formula  symmetry  system  functional  calculated bandgap [eV]
BaAg2SnSe2STe  P1  -  HSE  1.1
(001) cubic AuBiTe surface  P2_13, cubic  t_film = 6.9 Å  HSE12s  0.6